{"formula": "clean Si(100)-p(2×2) surface with asymmetric dimers", "case": "surface Si atom (bonded to 3 Si, and to Cl of the adsorbate; 0.5 Å below the adsorbate-free surface's top heavy atom; one of 2 alike) beside intact adsorbed InCl3, areal coverage of 0.85 per square nanometer", "xc": "PBEsol ΔSCF on r²SCAN+rVV10 geometries", "remark": "its lab check passed, but had no case like this; partly dissociated, with a bond stretched by over 18%; at best metastable, as a reacted form is lower", "Si 2p3/2 BE (vs. E_vac of the adsorbate-free surface, one-point calibration to experiment) [eV]": 104.91, "XPS chemical shift of Si 2p3/2 from the substrate component [eV]": 0.57}
{"formula": "CH3-terminated α-cristobalite SiO2(101) (4.9 Si-CH3/nm²)", "case": "surface Si atom (bonded to 3 O, and to O of the adsorbate; 2.3 Å below the adsorbate-free surface's top heavy atom) beside reacted CO2 (turned into C2H3O2 (with CH3 from the slab, on Si)), areal coverage of 0.61 per square nanometer", "xc": "PBEsol ΔSCF on r²SCAN+rVV10 geometries", "remark": "its lab check passed, but had no case like this; other products may be lower", "Si 2p3/2 BE (vs. E_vac of the adsorbate-free surface, one-point calibration to experiment) [eV]": 107.59, "XPS chemical shift of Si 2p3/2 from the substrate component [eV]": 0.37}